Computed values

Compound & Case & Functional & Remark & Result \\
\hline
step NH$_3$* + O* → NH$_2$* + OH* on Mo(110) with a preadsorbed O coverage of 10.7 nm⁻² & 1.12 nm² cell & harmonic transition-state theory on rev-vdW-DF2 & this method missed its lab check on clean surfaces' barriers; the layer has a lower arrangement that the search missed; the layer rearranges into a higher form than its reference, and a lower one may exist & common logarithm of the rate constant of the forward reaction in s⁻¹ per site, at 200 °C and unit coverages 0.4; common logarithm of the rate constant of the forward reaction in s⁻¹ per site, at 300 °C and unit coverages 2.5; common logarithm of the rate constant of the forward reaction in s⁻¹ per site, at 400 °C and unit coverages 4.0; log10 of the reverse rate constant in s⁻¹ at 300 °C, per site at unit coverages 4.9 \\
reaction Ru(MeCp)2* + O* → Ru(cyclo[C(CH2)CHCHCHCH])(MeCp)* + OH* on Ru(0001) & - & harmonic transition-state theory on RPBE//rev-vdW-DF2 & - & common logarithm of the rate constant of the forward reaction in s⁻¹ per site, at 200 °C and unit coverages -3.5; common logarithm of the rate constant of the forward reaction in s⁻¹ per site, at 300 °C and unit coverages -0.6; common logarithm of the rate constant of the forward reaction in s⁻¹ per site, at 400 °C and unit coverages 1.4; log10 of the reverse rate constant in s⁻¹ at 300 °C, per site at unit coverages -3.3 \\
the reaction SiH2CH3* → CH3* + SiH2* on Si-terminated C49-TiSi2(021) (axes a < c < b) & - & harmonic transition-state theory on r2SCAN+rVV10//rev-vdW-DF2 & the same calculation in rev-vdW-DF2 missed its lab check on barriers & log₁₀ of the forward rate constant k$_f$ (s⁻¹) at 200 °C -2.8; log₁₀ of the forward rate constant k$_f$ (s⁻¹) at 300 °C -0.1; log₁₀ of the forward rate constant k$_f$ (s⁻¹) at 400 °C 1.8; log10 of the reverse rate constant in s⁻¹ at 300 °C, per site at unit coverages -1.2 \\
the reaction AlH3(N(CH3)3)* → AlH3* + N(CH3)3* on Rh(111) & - & harmonic transition-state theory on RPBE//rev-vdW-DF2 & it probably has a faster way to split & log₁₀ of the forward rate constant k$_f$ (s⁻¹) at 200 °C -2.1; log₁₀ of the forward rate constant k$_f$ (s⁻¹) at 300 °C 0.6; log₁₀ of the forward rate constant k$_f$ (s⁻¹) at 400 °C 2.5; log10 of the reverse rate constant in s⁻¹ at 300 °C, per site at unit coverages 6.6; log₁₀ of the surface reaction probability per collision from the gas phase at 300 °C 0.0 \\
reaction Ta(NH2)Cp(CO)* → Ta(NH2)(Cp)* + CO* on N-terminated ε-TaN(10-11) & - & harmonic transition-state theory on RPBE//rev-vdW-DF2 & - & log₁₀ of the forward rate constant k$_f$ (s⁻¹) at 200 °C -3.3; log₁₀ of the forward rate constant k$_f$ (s⁻¹) at 300 °C -0.4; log₁₀ of the forward rate constant k$_f$ (s⁻¹) at 400 °C 1.6; log10 of the reverse rate constant in s⁻¹ at 300 °C, per site at unit coverages 7.7 \\
reaction Ir(acac)3* → Ir(CH3C(O)CHC(CH2)O)(acac)2* + H* on Si-terminated IrSi(011) (axes b < a < c) & acac: acetylacetonate & harmonic transition-state theory on RPBE//rev-vdW-DF2 & the barrier may be too low, as DFT didn't follow the whole path; the reactant is unbound in this method, so this means little & log₁₀ of the forward rate constant k$_f$ (s⁻¹) at 200 °C -3.4; log₁₀ of the forward rate constant k$_f$ (s⁻¹) at 300 °C -0.7; log₁₀ of the forward rate constant k$_f$ (s⁻¹) at 400 °C 1.1 \\
dissociation step *CHCCHC → *CHCCH + *C on the (111) facet of Ir & - & harmonic transition-state theory on RPBE//rev-vdW-DF2 & - & log₁₀ of the forward rate constant k$_f$ (s⁻¹) at 200 °C -3.1; log₁₀ of the forward rate constant k$_f$ (s⁻¹) at 300 °C -0.2; log₁₀ of the forward rate constant k$_f$ (s⁻¹) at 400 °C 1.8; log10 of the reverse rate constant in s⁻¹ at 300 °C, per site at unit coverages 0.8 \\
elementary step Al(C$_2$H$_5$)$_3$Cl* + * → Al(C$_2$H$_5$)$_2$Cl* + C$_2$H$_5$* on Al-terminated Al$_3$Ti(110) & - & harmonic transition-state theory on optB88-vdW//rev-vdW-DF2 & the same calculation in rev-vdW-DF2 missed its lab check on barriers; an earlier saddle may be higher; only an estimate, as no saddle converged; further bonds break past the saddle & log₁₀ of the forward rate constant k$_f$ (s⁻¹) at 200 °C 9.9; log₁₀ of the forward rate constant k$_f$ (s⁻¹) at 300 °C 10.4; log₁₀ of the forward rate constant k$_f$ (s⁻¹) at 400 °C 10.7; log10 of the reverse rate constant in s⁻¹ at 300 °C, per site at unit coverages 8.1 \\
dissociation of Al(CH$_3$CH(CH$_2$)CH$_3$)Cl* into Al(CH$_3$CH(CH$_2$)CH$_3$)* and Cl* on Al/Sc-terminated Al$_3$Sc(111) & - & harmonic transition-state theory on RPBE//rev-vdW-DF2 & - & log₁₀ of the forward rate constant k$_f$ (s⁻¹) at 200 °C 10.8; log₁₀ of the forward rate constant k$_f$ (s⁻¹) at 300 °C 11.2; log₁₀ of the forward rate constant k$_f$ (s⁻¹) at 400 °C 11.4; log10 of the reverse rate constant in s⁻¹ at 300 °C, per site at unit coverages 11.3 \\
decomposition of the PH adsorbate to H and P adatoms on mixed Ni/Si-terminated NiSi(111) & - & harmonic transition-state theory on r2SCAN+rVV10//rev-vdW-DF2 & the same calculation in rev-vdW-DF2 missed its lab check on barriers & log₁₀ of the forward rate constant k$_f$ (s⁻¹) at 200 °C 11.2; log₁₀ of the forward rate constant k$_f$ (s⁻¹) at 300 °C 11.6; log₁₀ of the forward rate constant k$_f$ (s⁻¹) at 400 °C 11.9; log10 of the reverse rate constant in s⁻¹ at 300 °C, per site at unit coverages 3.8 \\
CH$_2$OH(ads) → CHOH(ads) + H(ads) on the Ni(111) surface & - & harmonic transition-state theory on r2SCAN+rVV10//rev-vdW-DF2 & the same calculation in rev-vdW-DF2 missed its lab check on barriers & log₁₀ of the forward rate constant k$_f$ (s⁻¹) at 200 °C 7.8; log₁₀ of the forward rate constant k$_f$ (s⁻¹) at 300 °C 8.8; log₁₀ of the forward rate constant k$_f$ (s⁻¹) at 400 °C 9.5; log10 of the reverse rate constant in s⁻¹ at 300 °C, per site at unit coverages 6.3 \\
hydrogen transfer from adsorbed CNH$_2$ to the Si-terminated (10-11) surface of hexagonal MoSi$_2$ to form adsorbed CNH & - & harmonic transition-state theory on r2SCAN+rVV10//rev-vdW-DF2 & the same calculation in rev-vdW-DF2 missed its lab check on barriers; the barrier may be too low, as DFT didn't follow the whole path & log₁₀ of the forward rate constant k$_f$ (s⁻¹) at 200 °C 2.5; log₁₀ of the forward rate constant k$_f$ (s⁻¹) at 300 °C 4.3; log₁₀ of the forward rate constant k$_f$ (s⁻¹) at 400 °C 5.5; log10 of the reverse rate constant in s⁻¹ at 300 °C, per site at unit coverages 0.2 \\
the reaction CH3N(CH3)CH2CH2NCH3* → CH3N(CH3)CH2CHNCH3* + H* on Si-terminated CoSi2(111) & - & harmonic transition-state theory on optB88-vdW//rev-vdW-DF2 & the same calculation in rev-vdW-DF2 missed its lab check on barriers & log₁₀ of the forward rate constant k$_f$ (s⁻¹) at 200 °C 3.7; log₁₀ of the forward rate constant k$_f$ (s⁻¹) at 300 °C 5.5; log₁₀ of the forward rate constant k$_f$ (s⁻¹) at 400 °C 6.7; log10 of the reverse rate constant in s⁻¹ at 300 °C, per site at unit coverages 6.0 \\
reaction Ti(N(CH3)2)3(Cp)* → Ti(CH3NCH2)(N(CH3)2)2(Cp)* + H* on Al-terminated γ-TiAl(110) & - & harmonic transition-state theory on RPBE//rev-vdW-DF2 & the reactant is unbound in this method, so this means little & log₁₀ of the forward rate constant k$_f$ (s⁻¹) at 200 °C -1.7; log₁₀ of the forward rate constant k$_f$ (s⁻¹) at 300 °C 0.8; log₁₀ of the forward rate constant k$_f$ (s⁻¹) at 400 °C 2.5 \\
surface reaction AlF(ads) + H(ads) → Al(ads) + HF(ads) on Al-terminated RuAl(100) & - & harmonic transition-state theory on RPBE//rev-vdW-DF2 & a lower path, on which other bonds change too, may exist; a lower minimum lies just before the saddle & common logarithm of the rate constant of the forward reaction in s⁻¹ per site, at 200 °C and unit coverages -9.6; common logarithm of the rate constant of the forward reaction in s⁻¹ per site, at 300 °C and unit coverages -5.6; common logarithm of the rate constant of the forward reaction in s⁻¹ per site, at 400 °C and unit coverages -2.7 \\
*Ta(CH$_3$)$_3$Cl + *Al(CH$_3$)$_2$Cl$_2$ → *Ta(CH$_3$)$_4$Cl + *Al(CH$_3$)Cl$_2$ on Al-terminated Al$_3$Ta(110) & - & harmonic transition-state theory on r2SCAN+rVV10//rev-vdW-DF2 & the same calculation in rev-vdW-DF2 missed its lab check on barriers; the saddle is only one stage's, and another may be higher; DFT didn't follow the whole path & common logarithm of the rate constant of the forward reaction in s⁻¹ per site, at 200 °C and unit coverages -9.8; common logarithm of the rate constant of the forward reaction in s⁻¹ per site, at 300 °C and unit coverages -6.2; common logarithm of the rate constant of the forward reaction in s⁻¹ per site, at 400 °C and unit coverages -3.6; log10 of the reverse rate constant in s⁻¹ at 300 °C, per site at unit coverages -1.0 \\
surface dissociation step AlCl$_2$* + * → AlCl* + Cl* on Al/Co-terminated CoAl(110) & - & harmonic transition-state theory on r2SCAN+rVV10//rev-vdW-DF2 & the same calculation in rev-vdW-DF2 missed its lab check on barriers; the slab's lower magnetic state isn't used & log₁₀ of the forward rate constant k$_f$ (s⁻¹) at 200 °C 10.2; log₁₀ of the forward rate constant k$_f$ (s⁻¹) at 300 °C 10.6; log₁₀ of the forward rate constant k$_f$ (s⁻¹) at 400 °C 10.9; log10 of the reverse rate constant in s⁻¹ at 300 °C, per site at unit coverages 7.6 \\
elementary step Mo(PF$_3$)$_4$* + * → Mo(PF$_3$)$_3$* + PF$_3$* on Si-terminated Mo$_3$Si(110) & - & harmonic transition-state theory on r2SCAN+rVV10//rev-vdW-DF2 & the same calculation in rev-vdW-DF2 missed its lab check on barriers & log₁₀ of the forward rate constant k$_f$ (s⁻¹) at 200 °C 2.8; log₁₀ of the forward rate constant k$_f$ (s⁻¹) at 300 °C 4.8; log₁₀ of the forward rate constant k$_f$ (s⁻¹) at 400 °C 6.3; log10 of the reverse rate constant in s⁻¹ at 300 °C, per site at unit coverages -6.8 \\